Relaxed structures from a DFT study of the aqueous equilibrium [MoO4]²⁻ + C6H6O ⇌ [MoO3(C6H5O)(OH)]²⁻; ligand, in any protonation state: phenolate

They can include metastable forms and fragments. Learned potentials proposed many of the starting structures.

A dissolved species (6 C, 6 H, 1 Mo and 5 O atoms, charge -2, singlet), relaxed in B3LYP-D4 in a continuum of water:
18
pbc="F F F"
Mo -2.798 0.879 -0.715
O -1.211 -0.094 0.516
C 0.098 -0.206 0.336
C 0.867 -0.944 1.274
C 2.247 -1.088 1.127
C 2.917 -0.505 0.043
C 2.174 0.226 -0.891
C 0.79 0.378 -0.755
H 0.349 -1.402 2.122
H 2.807 -1.664 1.87
H 3.998 -0.619 -0.071
H 2.677 0.689 -1.745
H 0.231 0.952 -1.495
O -4.39 1.411 -1.232
O -3.669 0.058 0.881
O -1.89 2.372 -0.598
O -2.237 -0.083 -2.066
H -2.962 -0.361 1.4

A dissolved species with 12 outer waters (6 C, 30 H, 1 Mo and 17 O atoms, charge -2, singlet), relaxed in B3LYP-D4 in a continuum of water:
54
pbc="F F F"
Mo -0.514 -0.243 -0.501
O 1.072 -1.274 0.581
C 2.279 -1.528 0.051
C 3.372 -0.669 0.293
C 4.634 -0.962 -0.23
C 4.836 -2.107 -1.012
C 3.753 -2.963 -1.259
C 2.489 -2.679 -0.738
H 3.218 0.227 0.895
H 5.469 -0.285 -0.028
H 5.825 -2.335 -1.416
H 3.895 -3.861 -1.865
H 1.647 -3.347 -0.929
O -2.081 0.527 -0.759
O -1.333 -1.037 1.162
O 0.585 1.123 -0.631
O -0.322 -1.285 -1.873
H -0.677 -1.628 1.567
O -3.822 -1.876 1.758
H -2.89 -1.582 1.574
H -4.029 -1.516 2.634
O -5.828 -1.52 -2.374
H -5.423 -1.041 -1.609
H -6.778 -1.351 -2.295
O 1.33 -0.018 3.031
H 0.403 0.167 3.295
H 1.242 -0.501 2.171
O -1.437 0.646 3.365
H -1.518 0.122 2.536
H -1.331 1.576 3.07
O -5.092 2.289 1.005
H -5.059 1.398 0.594
H -4.212 2.666 0.774
O -0.88 3.228 2.414
H 0.061 3.029 2.156
H -0.847 4.013 2.98
O 3.646 -0.254 -3.474
H 3.348 0.528 -2.946
H 4.052 -0.847 -2.819
O 1.566 2.381 1.631
H 1.606 1.587 2.215
H 1.265 1.999 0.774
O 1.24 -1.474 -4.178
H 2.096 -1.053 -3.936
H 0.696 -1.407 -3.365
O -2.532 3.088 0.182
H -1.945 3.185 0.965
H -2.333 2.189 -0.168
O -4.654 -0.202 -0.269
H -3.737 0.067 -0.527
H -4.497 -0.832 0.475
O 2.755 1.911 -2.047
H 1.969 1.608 -1.526
H 3.422 2.126 -1.377

A dissolved species with 12 outer waters (6 C, 30 H, 1 Mo and 17 O atoms, charge -2, singlet), relaxed in B3LYP-D4 in a continuum of water:
54
pbc="F F F"
Mo -0.679 -0.005 -1.703
O 0.42 -1.195 -0.235
C 1.743 -1.287 -0.058
C 2.31 -2.534 0.286
C 3.685 -2.659 0.501
C 4.529 -1.549 0.38
C 3.974 -0.308 0.043
C 2.601 -0.172 -0.176
H 1.649 -3.4 0.381
H 4.1 -3.636 0.764
H 5.604 -1.649 0.548
H 4.619 0.571 -0.052
H 2.176 0.797 -0.437
O -1.997 0.52 -2.746
O -1.947 -1.35 -0.963
O -0.288 1.451 -0.813
O 0.599 -0.392 -2.841
H -1.459 -1.93 -0.355
O 2.88 1.052 -3.409
H 3.47 0.858 -2.666
H 2.059 0.552 -3.195
O -2.679 0.722 2.518
H -1.848 0.18 2.468
H -3.051 0.528 3.391
O -0.421 -0.784 2.303
H 0.348 -0.252 2.628
H -0.215 -0.922 1.342
O -4.103 -0.309 0.375
H -3.668 0.066 1.177
H -3.355 -0.734 -0.115
O -1.521 4.011 2.093
H -1.891 3.837 1.189
H -1.426 4.973 2.144
O 2.175 -2.673 -3.049
H 2.46 -2.814 -2.132
H 1.603 -1.875 -2.992
O 0.857 2.716 1.366
H 0.513 2.234 0.581
H 0.072 3.201 1.71
O 0.168 -3.332 3.208
H 0.901 -3.602 2.635
H -0.057 -2.422 2.899
O -4.187 1.727 -1.483
H -4.272 1.046 -0.771
H -3.47 1.354 -2.043
O 1.754 0.76 3.008
H 2.475 0.349 2.505
H 1.457 1.516 2.433
O -3.954 -1.029 -3.91
H -3.242 -0.482 -3.504
H -4.744 -0.812 -3.392
O -2.214 3.411 -0.468
H -3.02 2.916 -0.745
H -1.491 2.761 -0.621
